Calculations on Al on C's site next to interstitial C in C (space group Fd-3m) (charge -2, spin 1/2, about Cs symmetry, nucleus: Al with 5 C at 1.80 to 2.04 Å, part of the defect, 2.4 Å from the atom with the most spin) with PBEsol on HSE06 geometries yield a quadrupole coupling eQVzz/h of ²⁷Al of -7.66 MHz and a net spin on the atom (in its Voronoi cell) of 0.002 electrons.

With r²SCAN on HSE06 geometries, we obtain for a defect pair of Al-site Zr and Al-site Zr (ZrAl–ZrAl) in alpha-Al₂O₃ (charge -1, spin 1/2, about Ci symmetry, nucleus: Al with 6 O at 1.74 to 2.05 Å, 3.33 Å from the atom with the most spin, mean of 2 alike) a quadrupole coupling eQVzz/h of ²⁷Al of -9.89 MHz and a net spin on the atom (in its Voronoi cell) of 0.003 electrons.

Calculations on a defect pair of Al-site Y and Al-site Ti (YAl–TiAl) in AlN (charge 0, spin 1/2, about Cs symmetry, nucleus: Al with 4 N at 1.87 to 1.90 Å, 3.17 Å from the atom with the most spin, mean of 2 alike) with r²SCAN on HSE06 geometries yield a quadrupole coupling eQVzz/h of ²⁷Al of 1.85 MHz and a net spin on the atom (in its Voronoi cell) of 0.005 electrons.